DFT results

Task: estimate the GGA-PBEsol result for W2CoNi (I4/mmm).
Answer: net moment 0.05 μB/atom

Q: What does r²SCAN give for monoclinic RuMnAs2P2 (P2, No. 3) (m/n superlattice, m = 2, n = 2)?
A: The net moment is 0.35 μB/atom.

Task: estimate the GGA-PBEsol result for orthorhombic Ga4Au2ReFe (Pmm2, No. 25) (m/n superlattice, m = 1, n = 1).
Answer: net moment 0.20 μB/atom

Q: What does LAK give for tetragonal RhMn3Ti2Zr2 (P4mm, No. 99) (m/n superlattice, m = 2, n = 2) (remark: doubtful)?
A: The net moment is 0.65 μB/atom.